compound; space group; method; compression modulus [GPa]
Sm3Ru2Ge4; No. 12; r²SCAN; 104
HfVAs; No. 139; r²SCAN; 157